Calculated properties

P + Xe system (two neutral atoms in free space), lab energies for P on stationary Xe, classical scattering off the repulsive wall of the lowest electronic state found by scalar-relativistic r²SCAN (remark: not checked against measurements) -> elastic stopping cross section at 124 eV 180 eV Å², elastic stopping cross section at 371 eV 310 eV Å², elastic stopping cross section at 1236 eV 510 eV Å², elastic stopping cross section at 3708 eV 723 eV Å²
He + B system (two neutral atoms in free space), lab energies for B on stationary He, classical scattering off the repulsive wall of the lowest electronic state found by scalar-relativistic r²SCAN (remark: not checked against measurements) -> elastic stopping cross section at 370 eV 82.8 eV Å², elastic stopping cross section at 1110 eV 96.9 eV Å², elastic stopping cross section at 3701 eV 80.0 eV Å²
an isolated pair of neutral Ca and Zr atoms, lowest electronic state found, classical scattering by the repulsive part of the potential, Ca striking Zr at rest, by laboratory energy by scalar-relativistic r²SCAN (remark: not checked against measurements) -> elastic stopping cross section at 144 eV 254 eV Å², elastic stopping cross section at 432 eV 460 eV Å², elastic stopping cross section at 1439 eV 786 eV Å², elastic stopping cross section at 4318 eV 1140 eV Å²
N + Ca system (two neutral atoms in free space), lab energies for N on stationary Ca, classical scattering off the repulsive wall of the lowest electronic state found by scalar-relativistic r²SCAN (remark: not checked against measurements) -> elastic stopping cross section at 135 eV 104 eV Å²